First-principles data

Q: What does scalar-relativistic CCSD(T) give for the isolated neutral Cd–Re diatomic system (head-on impact, CM-frame energies, lowest electronic state obtained) (remark: not checked against measurements; lacks spin-orbit coupling, which matters here; less sure, as one determinant describes the pair poorly)?
A: The r_min at 1 eV is 2.434 Å.

Q: What does scalar-relativistic CCSD(T) give for the isolated neutral Ti–Nb diatomic system (head-on impact, CM-frame energies, lowest electronic state obtained) (remark: not checked against measurements)?
A: The r_min at 3 eV is 1.541 Å, the r_min at 10 eV is 1.417 Å, the r_min at 30 eV is 1.247 Å, the r_min at 100 eV is 1.017 Å, the r_min at 1000 eV is 0.577 Å and the r_min at 3000 eV is 0.3965 Å.

Q: What does scalar-relativistic Hartree-Fock give for the isolated neutral I–Re diatomic system (head-on impact, CM-frame energies, lowest electronic state obtained) (remark: not checked against measurements; lacks spin-orbit coupling, which matters here)?
A: The r_min at 1 eV is 2.175 Å, the r_min at 3 eV is 2.069 Å, the r_min at 10 eV is 1.849 Å, the r_min at 30 eV is 1.594 Å and the r_min at 100 eV is 1.292 Å.

Task: estimate the scalar-relativistic Hartree-Fock result for an isolated pair of neutral Zn and Hf atoms (lowest electronic state found, head-on collision, by centre-of-mass energy) (remark: not checked against measurements).
Answer: r_min at 300 eV 0.866 Å, r_min at 1000 eV 0.652 Å and r_min at 3000 eV 0.4763 Å

Task: estimate the scalar-relativistic ωB97M-V result for the isolated neutral Mg–Kr diatomic system (head-on impact, CM-frame energies, lowest electronic state obtained) (remark: not checked against measurements).
Answer: r_min at 1000 eV 0.4825 Å and r_min at 3000 eV 0.3153 Å

Q: What does scalar-relativistic PBE0 give for the isolated neutral Ne–Ti diatomic system (head-on impact, CM-frame energies, lowest electronic state obtained) (remark: not checked against measurements)?
A: The r_min at 1 eV is 1.914 Å, the r_min at 3 eV is 1.626 Å, the r_min at 10 eV is 1.355 Å, the r_min at 30 eV is 1.103 Å, the r_min at 100 eV is 0.808 Å and the r_min at 300 eV is 0.588 Å.

Q: What does scalar-relativistic r2SCAN give for the isolated neutral Fe–As diatomic system (head-on impact, CM-frame energies, lowest electronic state obtained) (remark: not checked against measurements)?
A: The r_min at 1 eV is 1.696 Å, the r_min at 3 eV is 1.613 Å, the r_min at 10 eV is 1.448 Å, the r_min at 30 eV is 1.246 Å, the r_min at 100 eV is 1.000 Å and the r_min at 300 eV is 0.780 Å.

Task: estimate the scalar-relativistic Hartree-Fock result for an isolated pair of neutral P and Mo atoms (lowest electronic state found, head-on collision, by centre-of-mass energy) (remark: not checked against measurements).
Answer: r_min at 1 eV 1.969 Å, r_min at 3 eV 1.804 Å, r_min at 10 eV 1.558 Å, r_min at 30 eV 1.312 Å, r_min at 100 eV 1.030 Å and r_min at 300 eV 0.778 Å

Q: What does scalar-relativistic LDA give for the isolated neutral W–Tl diatomic system (head-on impact, CM-frame energies, lowest electronic state obtained) (remark: not checked against measurements; lacks spin-orbit coupling, which matters here)?
A: The r_min at 1 eV is 2.108 Å, the r_min at 3 eV is 2.006 Å, the r_min at 10 eV is 1.796 Å, the r_min at 30 eV is 1.559 Å and the r_min at 100 eV is 1.275 Å.

Task: estimate the scalar-relativistic LDA result for the isolated neutral Br–Ta diatomic system (head-on impact, CM-frame energies, lowest electronic state obtained) (remark: not checked against measurements; lacks spin-orbit coupling, which matters here).
Answer: r_min at 1 eV 1.790 Å, r_min at 3 eV 1.733 Å, r_min at 10 eV 1.604 Å, r_min at 30 eV 1.414 Å and r_min at 100 eV 1.156 Å

Task: estimate the scalar-relativistic CCSD(T) result for the isolated neutral Ne–Sn diatomic system (head-on impact, CM-frame energies, lowest electronic state obtained) (remark: not checked against measurements).
Answer: r_min at 1000 eV 0.4983 Å and r_min at 3000 eV 0.3285 Å

Task: estimate the scalar-relativistic ωB97M-V result for the isolated neutral Ba–Re diatomic system (head-on impact, CM-frame energies, lowest electronic state obtained) (remark: not checked against measurements).
Answer: r_min at 300 eV 1.016 Å, r_min at 1000 eV 0.763 Å and r_min at 3000 eV 0.562 Å

Task: estimate the scalar-relativistic MP2 result for the isolated neutral Mn–Mo diatomic system (head-on impact, CM-frame energies, lowest electronic state obtained) (remark: not checked against measurements; far from CCSD(T), as second order isn't enough).
Answer: r_min at 3 eV 1.340 Å, r_min at 10 eV 1.287 Å and r_min at 30 eV 1.176 Å

Task: estimate the scalar-relativistic r2SCAN result for the isolated neutral Ne–Rb diatomic system (head-on impact, CM-frame energies, lowest electronic state obtained) (remark: not checked against measurements).
Answer: r_min at 1000 eV 0.4567 Å and r_min at 3000 eV 0.2984 Å

Q: What does scalar-relativistic PBE0 give for the isolated neutral Si–In diatomic system (head-on impact, CM-frame energies, lowest electronic state obtained) (remark: not checked against measurements)?
A: The r_min at 1000 eV is 0.544 Å and the r_min at 3000 eV is 0.369 Å.

Q: What does scalar-relativistic LDA give for the isolated neutral Ni–Cs diatomic system (head-on impact, CM-frame energies, lowest electronic state obtained) (remark: not checked against measurements)?
A: The r_min at 1 eV is 1.756 Å, the r_min at 3 eV is 1.678 Å, the r_min at 10 eV is 1.524 Å, the r_min at 30 eV is 1.326 Å, the r_min at 100 eV is 1.081 Å and the r_min at 300 eV is 0.865 Å.